HISS predicts that C on Si's site near the interface of SiO2 on Si(001) (model 3) (4-coordinated site (all O) in amorphous SiO2, 1.4 Å away from interface 2) (remark: one site in one model; one charge is only metastable; the same calculation in HSE06 missed its lab check) has a thermodynamic transition level ε(0/-1) relative to the Si valence band maximum of 3.01 eV. r²SCAN predicts that an In atom (with a share of the trapped electrons; neighbours O at 2.16, 2.25, 2.25 and 2.27 Å; nearest metal In at 2.86 Å; 1.89 Å from the defect) at an O vacancy holding one H (charge -1; as H on metal; the missing O was bonded to 3 In and 1 Ga; nearest metals In at 1.9 Å, Ga at 2.1 Å, In at 2.1 Å, In at 2.6 Å and In at 3.3 Å) in non-crystalline In-Ga oxide of metal composition In:Ga = 2:1 (remark: such values missed their lab check, which had only other elements; a learned potential made the glass; the structure isn't a minimum in HSE06; it may ionize in a larger cell; metals trap two of the electrons, and in HSE06 such forms are almost never as stable as charge +1) has a ¹¹⁵In C_Q of 147 MHz and a quadrupolar asymmetry of 0.59. ωB97M-V//ωB97X-D3(BJ) gives the gas-phase conversion of TaHBr4 to TaH2Br3 via protonolysis by H2 with release of HBr (remark: this method missed its lab check on transition metals' reaction enthalpies) a reaction enthalpy ΔHr (298 K) of 125.0 kJ/mol, a Gibbs free energy of reaction at 100 °C and 1 bar of 113.2 kJ/mol, a Gibbs free energy of reaction at 200 °C and 1 bar of 110.0 kJ/mol, a Gibbs free energy of reaction at 300 °C and 1 bar of 107.0 kJ/mol and a Gibbs free energy of reaction at 400 °C and 1 bar of 104.0 kJ/mol. HSE gives a missing Si atom close to the Si4O5N2/Si(001) heterointerface (depth 0.6 Å in Si (interface 2), 2 O + 2 Si coordination) (remark: one site in one model; shallow levels aren't counted; a nearby site is lower; a lower state of another sort isn't counted; the defect moves or rebonds away from this site; includes a wider rearrangement of the stack; its rebonding leaves an atom further out short of a bond) a ground-state charge state in the p-type limit (EF at the Si VBM) of 0.00 e. r²SCAN + T-matrix gives a Ni_Si center in 4H-SiC (4H, Si(h) site, charge state -1, 3 unpaired electrons) (remark: not checked against measurements; the defect's scattering is probably a little low; a charged defect's resonance can depend on the cell's size; leaves out scattering by the defect's spin or reorientation) a f_res,min from the phonon scattering phase shifts, sharp or broad resonance of 6.2 THz. rev-vdW-DF2 gives the reaction SiHCl3* → SiHCl2* + Cl* on Si-terminated MnP-type RhSi(011) (axes b < a < c) precovered with 20.2 Rh per nm² (in-plane cell area 1.58 nm²) (remark: not checked against measurements; an adsorbed state may be short-lived; it may split as it lands) a reaction energy with each species adsorbed separately of -2.73 eV. RPBE//rev-vdW-DF2 gives SiH3Cl* dissociation into SiH3* and Cl* on Si-terminated NbSi2(10-12) with 16.3 preadsorbed F atoms per nm² (in-plane cell area 1.53 nm²) (remark: the surface itself rearranges; an adsorbed state may be short-lived; it may split as it lands; the layer has a lower arrangement that the search missed; the barrier may be too high, as the path starts above the reactants' lowest state; the saddle has no imaginary mode on a rigid slab; the layer rearranges into a higher form than its reference, and a lower one may exist; may include a further rebuilding of the surface; the reactant is unbound in this method, so this means little) an activation barrier relative to the adsorbed reactant of 4.54 eV. HISS predicts that interstitially incorporated H close to where the HfO2/SiO2 stack meets a strained Si0.5Ge0.5(001) layer pseudomorphic to Si (0.6 Å into the amorphous SiO2 from interface 1, the upper (001) face of Si0.5Ge0.5 against SiO2, bonded to 1 Ge + 1 Si at charge +1, bonded to 1 Si at charge -1, Fermi level at the VBM of Si0.5Ge0.5, against H2 molecules) (remark: one site in one model; its rebonding leaves an atom further out short of a bond; not checked against measurements) has a formation energy of the 0 charge state of 1.17 eV and a formation energy of the -1 charge state of 1.78 eV. optB88-vdW//rev-vdW-DF2 predicts that the reaction Ni(EtCp)2(g) + 3 Al(N(CH3)2)3(g) → NiAl3(s) + 23/2 C2H2(g) + 9 HCN(g) + 20 H2(g) (remark: this method missed its lab check, putting depositions too far uphill) has a reaction energy (electronic) of 48.15 eV, a ΔG_rxn (200 °C, each gas at 1 bar) of 17.33 eV, a ΔG_rxn (300 °C, each gas at 1 bar) of 12.12 eV and a ΔG_rxn (400 °C, each gas at 1 bar) of 6.87 eV. HSE06 (relaxed in HSE06) gives F on O's site in amorphous In-Ga oxide (In:Ga = 1:1) (at an O site originally bonded to Ga at 1.85 Å, Ga at 1.88 Å, Ga at 2.04 Å) (remark: a learned potential made the glass; not checked against measurements; one site in one model; includes a lasting rearrangement of the glass) a Fermi level, counted upwards from the conduction band minimum, at which the ion takes two electrons and parts into a neutral O vacancy and a distant ion (charge +1) of 0.89 eV. rev-vdW-DF2 gives a bilayer of PtSSe (S-Pt-Se from the bottom) on SnS2 in AbC AcB stacking (stacking listed bottom to top, anions in uppercase, layers strained to a common in-plane lattice constant) (remark: not checked against measurements) an energy of the valence band top measured from the vacuum level above of -5.592 eV and an E_CBM − E_vac (top side) of -4.713 eV. HSE06 on r²SCAN geometries gives a Zn atom (bonded to 5 O; to 4 O without the defect; 3.46 Å from the defect) at an O vacancy (charge +2; the missing O was bonded to 1 Ga and 3 Zn; nearest metals Ga at 1.8 Å, Zn at 2.2 Å, Zn at 2.3 Å, Zn at 2.3 Å and Zn at 3.1 Å) in non-crystalline Ga-Zn oxide of metal composition Ga:Zn = 1:2 (remark: such values missed their lab check; a learned potential made the glass) a C_Q (e²qQ/h) of ⁶⁷Zn of 15.5 MHz. r²SCAN predicts that diffusion of the Si self-interstitial along the coincidence interface of B20 CoSi(001) with TiN(001) (4:9 coincidence cell, rotation angle 0°, TiN strained by -2.4% and -2.4%) (remark: this method missed its lab check; an idealized interface; the host has moments that may be an artifact; not relaxed in its magnetic state; r2SCAN probably overstates its magnetism; the interface was relaxed in a higher electronic state) has a migration barrier Em, [100] direction of 2.31 eV and a migration barrier Em, [010] direction of 2.06 eV. LAK on r²SCAN geometries gives an O atom (neighbours Ga at 1.81 Å (which has 4 O), Zn at 1.93 Å (4 O), Zn at 1.95 Å (4 O); 2.73 Å from the defect) at an O vacancy with one H 3.6 Å away (charge -1; as H on metal; the missing O was bonded to 1 Ga and 3 Zn; the metals nearest to the vacant site are Zn at 1.2 Å, Ga at 1.6 Å, Zn at 2.4 Å, Ga at 3.0 Å and Ga at 3.5 Å) in amorphous mixed oxide of indium, gallium and zinc in the atomic proportions 1:3:2 (remark: such values missed their lab check; a learned potential made the glass; metals trap two of the electrons, and in HSE06 such forms are almost never as stable as charge +1) a ¹⁷O quadrupolar coupling constant C_Q of 5.12 MHz and a quadrupolar asymmetry of 0.16. r²SCAN molecular dynamics predicts that the recoil ejection of Al from the surface of bare AlN(10-10) surface (one run with a 15.51 eV kick on the Al atom 0.21 Å under the highest atom, 3-fold Al-N bonded to the surface, 25° from the outward normal at a random open azimuth, 0.93 nm² surface cell at 0 K) has a normal component of the Al kinetic energy after 6.11 fs of 11.32 eV, a normal component of the Al kinetic energy after 11.86 fs of 9.15 eV, a normal component of the Al kinetic energy after 18.24 fs of 7.10 eV, a normal component of the Al kinetic energy after 25.38 fs of 5.50 eV, a normal component of the Al kinetic energy after 34.5 fs of 4.29 eV and a normal component of the Al kinetic energy after 43.03 fs of 3.33 eV. LAK on r²SCAN geometries gives an O atom (bonded to 2 In and 2 Ga; 3.27 Å from the defect) at interstitial H (charge -1; as a hydroxyl; nearest metals Ga at 2.3 Å, Zn at 2.6 Å, In at 2.7 Å, Ga at 2.7 Å and Ga at 3.0 Å) in amorphous mixed oxide of indium, gallium and zinc in the atomic proportions 3:2:1 (remark: such values missed their lab check; a learned potential made the glass; it may ionize in a larger cell; metals trap two of the electrons, and in HSE06 such forms are almost never as stable as charge +1) a ¹⁷O quadrupolar coupling constant C_Q of 2.72 MHz. optB88-vdW//rev-vdW-DF2 predicts that CH3CH2I(ads) → CH2CH2I(ads) + H(ads) on acetylacetonate-covered Ru(0001) (2.5 ligands/nm²) (1.59 nm² cell, acac: acetylacetonate) (remark: not checked against measurements; an adsorbed state may be short-lived) has a reaction energy with each species adsorbed separately of 0.89 eV. r²SCAN predicts that a nearest-neighbor C_O–Y_Zr pair in ordered Hf0.5Zr0.5O2 [Pc] (ordered phase of the alloy, minimum-energy defect configuration at each q) (remark: the supercell may bias an open shell's anisotropy; not checked against measurements) has a min eig(Pij), elastic dipole tensor, q = +2, EF − E_VBM = 0 (positive for expansion) of 10.2 eV, an elastic dipole P_mid (intermediate eigenvalue, positive for outward expansion of the crystal), charge +2, EF = VBM of 16.0 eV and a most positive principal value of the elastic dipole tensor for charge state +2, Fermi level pinned at the VBM (positive for an expansive defect) of 22.8 eV. r²SCAN+rVV10 predicts that zincblende Al0.67Sc0.33N with 2.08% of the cations replaced by Zn and 2.08% of the anions by O (fully relaxed, single Al31Sc16ZnN47O SQS) has a crystal volume per cation-sublattice site of 23.29 Å³. rev-vdW-DF2//r²SCAN+rVV10 predicts that the ligand transfer F* + SnCl4 → Cl* + SnFCl3, which hands Cl to a top Al atom (originally bonded to 2 O and 2 F) on fluorinated α-Al2O3(0001), with 10.2 F per nm² (1.37 nm² cell) (remark: not checked against measurements; the starting site has a lower form) has an E_ads of the reactant prior to reaction (more negative = stronger binding) of -0.51 eV, an E_rxn, isolated reactants to isolated products of 0.54 eV, a reaction energy before product desorption, relative to the separated reactants of -0.33 eV and a product desorption energy of 0.86 eV. r²SCAN predicts that Al replacing Cd at a full screw dislocation in CdTe [F-43m] (Burgers vector 1/2⟨110⟩, line along ⟨110⟩, core structure: shuffle set, in the middle of a six-membered ring, one defect per 18.5 Å of line) (remark: this method missed its lab check in Si) has an Eb to the dislocation (Eb > 0 attractive), EF − E_VBM = 0.12 eV of 0.08 eV and an Eb to the dislocation (Eb > 0 attractive), EF − E_VBM = 1.07 eV of 0.08 eV. PBEsol ΔSCF on r²SCAN+rVV10 geometries gives a C atom (in C6H5CoO; bonded to H, 2 C and Co; one of 5 alike) of the adsorbed product of the step CoCp(CO)2 → Co(C5H5)(CO)* + CO* on bare Cu(111) (coverage 1.14 per nm²) (remark: its lab check passed, but had no case like this; not fully relaxed in its magnetic state; the product may have lower forms) a binding energy of the C 1s photoemission line (zero at the Fermi level, calibrated using one measured line) of 284.36 eV. r²SCAN+rVV10 predicts that the reaction F* + SiMe3* → SiMe3F (ligand's removal by a reducing agent's fragment; following SiMe3F → SiMe3* + F*; the grafted Si is bonded to one Pt of the surface) on bare Pt(111) (1.07 nm² cell) (remark: its electronic state is in doubt) has a transition-state interatomic distance of the Si–F bond made in the reaction of 2.00 Å, a d(Si–Pt) at the TS (bond cleaved) of 2.51 Å, a d(F–Pt) at the TS (bond cleaved) of 2.07 Å and a lower bound on the size of the imaginary frequency along the reaction coordinate at the TS of 152 cm^-1. optB88-vdW//rev-vdW-DF2 predicts that CH2OH adsorbed on Ir(111) precovered with 2.5 Me-amd per nm² (1.61 nm² cell, Me-amd: N,N'-dimethylacetamidinate) (remark: the same calculation in rev-vdW-DF2 missed its lab check on clean surfaces) has a ΔEf (vs. CH4(g), H2O(g), H2(g)) of 0.86 eV. HSE predicts that Mg on Ga's site next to Mn on Ga's site in wurtzite GaN [P63mc] (charge -1, spin 2, about Cs symmetry, nucleus: Ga with 4 N at 1.92 to 1.95 Å, 3.21 Å from the atom with the most spin, mean of 2 alike) (remark: the isotropic part lacks core polarization) has a smallest-magnitude principal value of the ⁶⁹Ga hyperfine tensor of 11.6 MHz, an intermediate-magnitude principal value of the ⁶⁹Ga hyperfine tensor of 12.6 MHz and a ⁶⁹Ga principal hyperfine coupling constant (largest in magnitude) of 14.8 MHz. PBEsol on r²SCAN geometries predicts that interstitial Mg diffusion in ZrC [Fm-3m] (remark: not checked against measurements) has a 3D migration barrier of 1.47 eV and a formation energy of the highest transition state for Mg migration, referenced to bulk Mg of 8.48 eV. DD-PBE0 on HSE06 geometries predicts that a nearest-neighbor Li_Mg–Sc_Mg pair in MgO [Fm-3m] (charge +1, spin 1/2, about Cs symmetry, nucleus: O with 5 Mg at 2.06 to 2.11 Å and 1 Li at 2.07 Å, 2.99 Å from the atom with the most spin, mean of 2 alike) (remark: HSE06, which gave the structure, may spread the hole too far) has a ¹⁷O Fermi contact term of -4.91 MHz, an anisotropic ¹⁷O hyperfine coupling constant b (A∥ = a + 2b) of -7.20 MHz, an e²qQ/h for ¹⁷O of -0.92 MHz and an integrated spin magnetization in the atom's Voronoi volume of 0.041 electrons. HSE06 ΔSCF on r²SCAN+rVV10 geometries predicts that a surface Si atom (bonded to 3 N, and to N of the adsorbate; 0.3 Å below the adsorbate-free surface's top heavy atom; one of 3 alike) beside intact adsorbed W(NtBu)2(NMe2)2 on bare β-Si3N4(0001) (coverage 0.67 per nm²) (remark: its lab check passed, but had no case like this; the surface is metastable, as it has a lower form; partly dissociated, with a bond stretched by over 18%) has a Si 2p3/2 BE (vs. E_vac of the adsorbate-free surface, one-point calibration to experiment) of 106.99 eV and a Si 2p3/2 core-level shift with respect to the substrate line of 0.18 eV. DD-r²SCAN + one-dimensional multiphonon theory with HSE06 coupling gives Sc on Y's site in cubic Y2O3 [Ia-3] (on the Y site with 6 O neighbours at a mean 2.28 Å, net spin 0 μB at charge 0 and 1 μB at charge -1) (remark: from an extrapolated curve; such values missed their lab check badly, and real capture can be far faster) a direct multiphonon electron capture cross-section at 300 K, charge state 0 of 3.9e-15 cm². HSE06 ΔSCF on r²SCAN geometries predicts that a Ga atom (neighbours O at 1.82, 1.85, 1.90 and 1.90 Å; nearest metal Ga at 3.11 Å; 2.47 Å from the defect) at interstitial H (charge +1; as a hydroxyl; nearest metals Ga at 2.3 Å, Ga at 2.5 Å, Ga at 2.6 Å, Ga at 3.0 Å and Ga at 3.2 Å) in non-crystalline In-Ga oxide of metal composition In:Ga = 1:5 (remark: not checked against measurements; a learned potential made the glass; without the cell's charged background, about 0.2 eV higher per unit of positive charge) has a Ga 2p chemical shift in binding energy, referenced to the average of all Ga sites in the defect-free film of 0.31 eV. r²SCAN predicts that a Ga atom (bonded to 4 O; 3.88 Å from the defect) at an O vacancy holding one H (charge +1; as H on metal; the missing O was bonded to 2 Ga and 1 Zn; nearest metals Ga at 1.6 Å, Zn at 2.3 Å, Ga at 2.8 Å, Ga at 2.8 Å and Ga at 3.2 Å) in amorphous Ga-Zn oxide (Ga:Zn = 5:1) (remark: not checked against measurements; a learned potential made the glass; without the cell's charged background, about 0.2 eV higher per unit of positive charge; with the core hole its sign may differ) has a Ga 1s binding energy shift without final-state effects, relative to the Ga average in the defect-free film of 0.24 eV and a Ga 1s BE shift (initial state only, same atom, defective minus pristine) of 0.14 eV. r²SCAN+rVV10//rev-vdW-DF2 gives the reaction MoH2(EtCp)2* → MoH2(EtCp)* + (EtCp)* on Mo(110) precovered with 1.7 (EtCp) per nm² (in-plane cell area 1.75 nm²) (remark: the same calculation in rev-vdW-DF2 missed its lab check on clean surfaces' barriers; an adsorbate's ring lies on the surface, and has nearly left its metal; only an estimate, as no saddle converged) an activation barrier relative to the adsorbed reactant of 0.73 eV.